atomic O adsorbed on 4H-SiC(0001), with one H on each top Si atom, coverage 1.02 per nm², reacted: OH (with H from the surface, on Si) by RPBE-D3//r2SCAN+rVV10 (remark: not checked against measurements; other products may be lower) → energy change on reactive adsorption of the gas-phase molecule (negative if exothermic) -6.03 eV
zinc-blende BP, W-on-B substitution (WB), defect charge +1, spin magnetic moment 2 μ$_{B}$ by r2SCAN → off-center displacement of W 0.00 Å
pair of neutral B and In atoms in vacuum, lowest state identified, spin-unrestricted SCF by scalar-relativistic r2SCAN → excess of α over β electrons at an interatomic distance of 0.9 Å 2, excess of α over β electrons at an interatomic distance of 1 Å 2, excess of α over β electrons at an interatomic distance of 1.1 Å 2, excess of α over β electrons at an interatomic distance of 1.2 Å 2, excess of α over β electrons at an interatomic distance of 1.3 Å 2, excess of α over β electrons at an interatomic distance of 1.4 Å 2
α-quartz SiO2 (P3221), Pd on Si's site, net spin 2 μB at charge 0 and 1 μB at charge -1, in a metastable form at charge -1 by HISS (remark: the spin is unsure; a lower state was found; such values missed their lab check) → vertical emission energy for radiative capture of an electron by the defect in charge state 0 4.47 eV, vertical defect-to-conduction-band transition energy, initial charge -1 6.86 eV, vertical PL energy, valence band hole captured by the defect at q = -1 2.12 eV, vertical photoionization energy for hole emission from charge state 0 4.50 eV
OSG network (SiCOH) of composition Si$_{32}$C$_{16}$O$_{48}$H$_{32}$ whose bridging units are 25% CH$_{2}$, reaction Si-O + H2 → Si-H + H-O of one molecule with one Si-O bond, single typical site: bond length 1.62 Å, Si under attack with 3 O and 1 C neighbors, departing O with 2 Si neighbors and a bond angle of 138° by rev-vdW-DF2 on r2SCAN+rVV10 geometries (remark: not checked against measurements; the glass is a bond-switching model) → encounter complex energy relative to the infinitely separated molecule and glass 0.00 eV
aqueous conversion of [Ge(C2O4)2(H2O)2] (octahedral, singlet, ligand bound by 4 carboxyl O) to [Ge(C2HO4)(C2O4)(OH)(H2O)2] (octahedral, singlet, ligand bound by 3 carboxyl O, protonated at carboxyl O), balanced by liquid water; ligand, in any protonation state: oxalate by PBE0-D3(BJ)/SMD//B3LYP-D4 with no outer waters (remark: not checked against measurements) → standard Gibbs energy change at 25 °C 24.5 kJ/mol
gas-phase reaction Co(dmae)2 → Co(dmae) + dmae, dmae: 2-dimethylaminoethoxo by r2SCAN-D4//PBE0-D3(BJ) (remark: not checked against measurements) → ΔH$_{diss}$(298 K) of the bond 463.2 kJ/mol
amorphous In-Ga-Zn oxide (In:Ga:Zn = 3:1:1), O atom (bonded to 1 In, 1 Ga and 2 Zn at 1.95 to 2.13 Å), defect-free, quenched sample 2 by r2SCAN (remark: such values missed their lab check; a learned potential made the glass) → nuclear quadrupole coupling constant C_Q of ¹⁷O 3.20 MHz, quadrupole asymmetry parameter η 0.88
amorphous In-Ga-Zn oxide (In:Ga:Zn = 1:3:6), H atom (of a hydroxyl; nearest O at 0.964 and 2.43 Å; its O has Zn at 1.98 Å (which has 5 O), Ga at 2.02 Å (5 O)) at interstitial H (charge -1; as a hydroxyl; nearest metals Zn at 2.5 Å, Ga at 2.5 Å, In at 2.6 Å, Zn at 2.6 Å and Zn at 2.9 Å) by r2SCAN (remark: such values missed their lab check, which had only other elements; a learned potential made the glass; metals trap two of the electrons, and in HSE06 such forms are almost never as stable as charge +1; includes a lasting rearrangement of the glass) → ²H NMR quadrupolar coupling parameter C_Q 0.302 MHz, quadrupole asymmetry parameter η 0.07
CH$_{3}$N on Ru(10$\bar{1}$1) by r2SCAN+rVV10//rev-vdW-DF2 (remark: the same calculation in rev-vdW-DF2 missed its lab check) → formation energy E$_{f}$ with respect to gaseous CH$_{4}$, NH$_{3}$ and H$_{2}$ -0.24 eV
a free-standing (001) film of 6 cation layers cut from non-polar orthorhombic (Pbcn) Hf0.5Zr0.5O2, indexed on a 5.0 × 5.7 × 5.2 Å cell, Hf and Zr in alternate planes, with 1 H2O taken up on each face per 28 Å² cell by one-shot HSE06 on r2SCAN+rVV10 orbitals and geometries (remark: not checked against measurements; sensitive to the arrangement of H; the k-mesh can miss a band edge) → electron affinity measured from the bulk E$_{C}$ to the mean of the two surface vacuum levels 1.07 eV
reaction WOCl4(g) + 4 SiH3N(CH3)2(g) → WSi2(s) + 3 CH3NCH2(g) + 2 SiCl2(g) + HCN(g) + CO(g) + 10 H2(g) by RPBE//rev-vdW-DF2 (remark: this method missed its lab check, putting depositions too far uphill) → ΔE$_{elec}$ of reaction 7.48 eV, reaction free energy at 200 °C with each gas at 1 bar -1.38 eV, reaction free energy at 300 °C with each gas at 1 bar -2.91 eV, reaction free energy at 400 °C with each gas at 1 bar -4.46 eV
the gas-phase dissociative ionization e⁻ + CuCl(OH) → CuCl⁺ + OH + 2 e⁻ by ωB97M-V//ωB97X-D3(BJ) (remark: not checked against measurements) → reaction threshold energy from thermochemistry at 0 K 12.50 eV
the gas-phase reaction AlH2(hfac) → Al(hfac) + H2, hfac: hexafluoroacetylacetonate by RPBE//PBE0-D3(BJ) (remark: not checked against measurements) → molar enthalpy of reaction at 298 K 107.1 kJ/mol
gaseous (CH2SiCl2)2, name: 1,1,3,3-tetrachloro-1,3-disilacyclobutane by ωB97M-V//ωB97X-D3(BJ) → positive-ion energy change on relaxing from the neutral's geometry -0.56 eV
natively oxidised tungsten (modelled by amorphous WO$_{3}$ with 4.1 OH per square nanometre) against amorphous SiO$_{2}$ with 4.1 OH per square nanometre, initial uptake of MoCl5 after the inhibitor butylphosphonic acid (100 Pa; a full layer wherever it stays), precursor pressure of 10 Pa by transition-state theory on HSE06-D3(BJ)//r2SCAN+rVV10 (no better than guessing on published processes) (remark: r2SCAN+rVV10 missed its lab check on sticking probabilities; first steps on ideal surfaces, not a film's selectivity; one patch of a glass that a learned potential made; the limits are for a further step that takes 1 s or no time; the slab has a lower form; this approach missed its lab check on selectivity; uptake on SiO2 is rough; uptake on oxidised W is rough) → lower-bound log₁₀ uptake-rate ratio, oxidised W/SiO$_{2}$, at 250 °C 1.9, lower-bound log₁₀ uptake-rate ratio, oxidised W/SiO$_{2}$, at 400 °C 2.1, lower-bound log₁₀ uptake-rate ratio, oxidised W/SiO$_{2}$, at 550 °C 2.2, upper limit of log10 of the uptake rate on oxidised W over that on SiO$_{2}$ at 250 °C 4.2, upper limit of log10 of the uptake rate on oxidised W over that on SiO$_{2}$ at 400 °C 4.2, upper limit of log10 of the uptake rate on oxidised W over that on SiO$_{2}$ at 550 °C 3.9
Si, Pt-H pair (Pt$_{Si}$–H$_{i}$), charge 0, spin 1/2, about Cs symmetry, nucleus: H with 1 Pt at 1.62 Å, part of the defect, 1.62 Å from the atom with the most spin by HSE06 → eigenvalue of A(¹H) closest to zero -8.32 MHz, median-magnitude eigenvalue of A(¹H) -10.3 MHz, largest-magnitude eigenvalue of A(¹H) -15.3 MHz
Sn(NMe2)4 adsorbed on Si0.5Ge0.5(100)-(2×1), with one Cl on each dimer atom, adsorbed as the whole molecule, 0.82 per square nanometre by r2SCAN+rVV10 (remark: the gap nearly closes, so it's sensitive to the cell and method; one random arrangement of the alloy) → shortest non-bonded adsorbate N to surface Cl distance 3.07 Å
Si(GeH$_{3}$)$_{3}$-H + H2O (aqueous Si-H cleavage, SiGe cluster model), neat H₂O, associative path, 3 added explicit H₂O by PBE0-D3(BJ)/SMD//B3LYP-D4 (remark: this method missed its lab check) → relative Gibbs energy of the pre-reactive complex (25 °C, separated reactants as zero) 20.5 kJ/mol, G$_{rel}$ of the intermediate (adduct, 25 °C, separated reactants as reference) 112.4 kJ/mol, G$_{TS2}$ − ΣG(isolated reactants) at 25 °C (cleavage of the Si–H bond accompanied by 2 H transfers) 130.5 kJ/mol, free energy of the product complex with respect to the isolated reactants at 25 °C -19.6 kJ/mol
reaction SiCl* + H* → HCl* + Si* on Si-terminated TiSi(210) (axes b < c < a) by harmonic transition-state theory on r2SCAN+rVV10//rev-vdW-DF2 (remark: the same calculation in rev-vdW-DF2 missed its lab check on barriers; only an estimate, as no saddle converged) → log10 of the forward rate constant in s⁻¹ at 200 °C, per site at unit coverages -3.6, log10 of the forward rate constant in s⁻¹ at 300 °C, per site at unit coverages -0.7, log10 of the forward rate constant in s⁻¹ at 400 °C, per site at unit coverages 1.3, base-10 logarithm of the per-site reverse rate constant in s⁻¹ at 300 °C and unit coverages 6.2
ion-pair production in the gas phase (e + SiCl$_{3}$(O$_{2}$CH) → SiCl$_{3}$⁺ + O$_{2}$CH⁻ + e) by B2GP-PLYP-D3(BJ)//ωB97X-D3(BJ) (remark: not checked against measurements) → reaction threshold energy from thermochemistry at 0 K 9.37 eV
HF$_{2}$⁻-mediated Si–N bond breaking in the SiF$_{3}$-NHSiH$_{3}$ cluster model of silicon nitride in water, plus 3 explicit H2O, etchant conc. 1 M, proceeding associatively by ωB97M-V/C-PCM//B3LYP-D4 (remark: this method missed its lab check) → relative Gibbs energy of the pre-reactive complex (25 °C, separated reactants as zero) 28.3 kJ/mol, G(first intermediate, adduct) − G(separated reactants) at 25 °C -21.4 kJ/mol, G(INT2, adduct) − G(separated reactants) at 25 °C -1.0 kJ/mol, relative Gibbs energy of the third transition state (Si-O bond formation, 25 °C, separated reactants = 0) 1.7 kJ/mol, Gibbs free energy change for forming the third intermediate (adduct) from the isolated reactants at 25 °C -47.9 kJ/mol, relative Gibbs free energy of transition state 4 at 25 °C (Si–N bond cleavage and H transfer, separated reactants = 0) -27.4 kJ/mol
GaF$_{3}$(01$\bar{1}$2) at its fivefold site, reaction Ga(NH3)* + 3 F* → Ga vacancy + GaF3(NH3)(g) at a top Ga atom (originally bonded to 5 F), lateral cell area of 2.01 nm² by RPBE//r2SCAN+rVV10 (remark: not checked against measurements) → desorption energy of the volatile etch product 2.64 eV
the gas-phase reaction MoO2(tBu-amd)2 → MoO2(tBu-amd) + tBu-amd, tBu-amd: N,N'-di-tert-butylacetamidinato by a collision-limit estimate on ωB97M(2)//PBE0-D3(BJ) (remark: not checked against measurements) → log10 of the upper-bound first-order rate constant (s⁻¹) in the high-pressure limit at 200 °C -7.8, log10 of the upper-bound first-order rate constant (s⁻¹) in the high-pressure limit at 300 °C -2.4, log10 of the upper-bound first-order rate constant (s⁻¹) in the high-pressure limit at 400 °C 1.3
peroxide defect formed by hole self-trapping (charge state +2) in amorphous In-Ga-Zn-O (In:Ga:Zn = 5:1:6) by r2SCAN (remark: a learned potential made the glass; not checked against measurements, and a related check on crystals missed) → site-to-site standard deviation of the +2/0 thermodynamic transition level (sites at the valence band edge) 0.13 eV, VBM-referenced (+2/0) transition level standard deviation over sites at the upper edge of the valence band 0.12 eV
tetragonal CaNi$_{2}$P$_{2}$ (I4/mmm, No. 139), r2SCAN lattice parameters and atomic positions by HSE06 + Boltzmann transport with a constant relaxation time (remark: the same calculation in r2SCAN missed its lab check on Hall coefficients for a constant mean free path) → low-field Hall coefficient R$_{0}$ for H ∥ a at T = 295 K -0.426 ×10⁻¹⁰ m³/C, R$_{H}$ (ordinary, B → 0, B ∥ c, T = 295 K, negative if electron-like) -0.018 ×10⁻¹⁰ m³/C, ordinary R$_{H}$ at 295 K (low-field limit, directional average, negative if electron-like) -0.290 ×10⁻¹⁰ m³/C
bare Rh(111) slab, Si atom (in SiH; bonded to H, and to 3 Rh of the surface) of reacted SiH3 (split into SiH (on Rh) and 2 × H (on Rh)), adsorption density 1.01 nm⁻² by PBEsol ΔSCF on r2SCAN+rVV10 geometries (remark: not checked against measurements; other products may be lower) → silicon 2p3/2 core-electron binding energy shift (ΔCEBE) from Si bonded to 4 H in gaseous SiH$_{4}$, after addition of the work function of the surface without adsorbate -2.58 eV
wurtzite ZnO with Ge on 4.17% of the cation sites and compensating vacancies on 4.17% of the cation sites, stress-free, one quasi-random Zn44Ge2O48 cell by r2SCAN+rVV10 → average volume per cation 23.35 Å3, c/a ratio 1.608, mean u parameter 0.3813
the aqueous cleavage of the Al-N bond of [Al(OH)3-NH2]⁻ (a cluster model of AlN in an alkali) by OH⁻, 3 further explicit waters, etchant at 1 mol/L, hydrolysis by B3LYP-D4/C-PCM (remark: this method missed its lab check; continuum solvation is poor at so high a charge; the metal has fewer neighbors than in many solids, so may react far more easily than its film; the metal may hold too few waters; ωB97M-V's barriers on metals are below measured ones) → G(top) − G(bottom) at 25 °C for the two points that set the ωB97M-V barrier 6.7 kJ/mol
gaseous Si(OMe)3(OAc)⁺, doublet, cation of: (acetato)trimethoxysilane by ωB97X-D3(BJ) → Si Hirshfeld charge 0.63 e, lowest charge on any coordinated methoxy group from Hirshfeld population analysis -0.03 e, most positive Hirshfeld (stockholder) charge on a coordinated methoxy group 0.12 e, Hirshfeld charge on the acetato ligand 0.30 e, integrated spin density on the Si atom (Hirshfeld partitioning) 0.01, lowest Hirshfeld spin population among the individual methoxo ligands 0.01
adsorbate-free Co(0001) surface, ordered monolayer of the carboxylic acid C13H26O2 (R-COOH → RCOO* + ½ H2, R = dodecyl), Γ = 3.81 molecules nm⁻², 1/cell by rev-vdW-DF2 (remark: not checked against measurements; uncertain by about 0.2 μB) → change in the ferromagnetic slab's spin magnetic moment on monolayer formation 0.0 μB per molecule
paired La_Zr and V_O at the 180° DW on (100) in o-ZrO$_{2}$ (Pca2_1), same tetragonal distortion in both domains, no polar-layer offset, q = +1, complex at nonpolar parent coordinates (0, 0, 0) and (0.25, -0.25, 0.25), 3-coordinate O site, 51 Å² of DW per complex, DW motion without O leaving its cation tetrahedron by LDA on r2SCAN+rVV10 geometries (remark: not checked against measurements; depends on the cell's width) → clean-wall barrier for an equal wall area 0.186 eV